Crystal & Space group & System & Theory & Remark & Result \\
\hline
a Si vacancy with added 4 H near the interface of Si2N2O on Si(001) & - & 3.5 Å into the Si from interface 1 & r2SCAN & one site in one model; shallow levels aren't counted & q for all E$_F$ within the Si band gap 0.00 e \\
initially clean GaAs(110) after adsorption of 5.9 H atoms per nm² & - & removal of one surface atom as AsH3(g), 1.35 nm² supercell & RPBE//r2SCAN+rVV10 & not checked against measurements; an upper bound & E$_{removal}$ (easiest site found, any ligands from the surface) 1.40 eV \\
HfSiO4 & I41/amd & F on O's site next to Si on Hf's site, charge 0, spin 1/2, about C1 symmetry, nucleus: Hf with 8 O at 2.05 to 2.30 Å, 3.17 Å from the atom with the most spin & r2SCAN on HSE06 geometries & - & Voronoi spin population of the atom 0.000 electrons \\
Ga$_3$AlP$_4$ & No. 215 & Ca$_{Ga}$ defect, ordered phase of the alloy & DD-RSH-CAM & this method missed its lab check & trap level E$_t$ − E$_v$ (-/0) 0.38 eV; trap depth E$_c$ − E$_t$ (-/0) 1.99 eV \\
clean (110)-oriented RuAl surface & - & surface Al atom (bonded to 6 Ru and 3 Al, and to Ni of the adsorbate; 0.1 Å below the adsorbate-free surface's top heavy atom; one of 2 alike) beside intact adsorbed NiCp2, at a coverage of 1.00/nm² & r2SCAN ΔSCF on r2SCAN+rVV10 geometries & its lab check passed, but had no case like this; partly dissociated, with a bond stretched by over 18%; its calibration, in a metal, may not carry over & Al 2p3/2 core-level binding energy relative to E$_F$ (calibrated against one experimental peak) 71.60 eV \\
amorphous In-Ga-Zn-O (In:Ga:Zn = 3:1:1) & - & O atom (bonded to 2 In and 1 Ga; 3.58 Å from the defect) at an O vacancy with one H 3.6 Å away (charge -1; as H on metal; the missing O was bonded to 3 In; the metals nearest to the vacant site are Ga at 1.7 Å, In at 1.7 Å, In at 2.3 Å, In at 3.1 Å and In at 3.1 Å) & r2SCAN & such values missed their lab check; a learned potential made the glass; it may ionize in a larger cell; metals trap two of the electrons, and in HSE06 such forms are almost never as stable as charge +1 & ¹⁷O QCC (C_Q) 5.72 MHz; η (EFG) 0.70 \\
gallium zinc oxide (amorphous, 2 Ga per 1 Zn) & - & O atom (bonded to 3 Ga; 3.69 Å from the defect) (the higher in coupling of 2 such) at interstitial H (charge +1; as a hydroxyl; nearest metals Zn at 2.3 Å, Ga at 2.4 Å, Zn at 2.5 Å, Ga at 2.7 Å and Ga at 3.2 Å) & LAK on r2SCAN geometries & such values missed their lab check; a learned potential made the glass; includes a lasting rearrangement of the glass & ¹⁷O QCC (C_Q) 5.24 MHz \\
GaSb & F-43m & in tension along [221], other stresses relaxed & PBEsol & - & true tensile stress σ at ε = 15% 8.62 GPa; true tensile stress σ at ε = 17.5% 8.93 GPa; true tensile stress σ at ε = 20% 8.87 GPa \\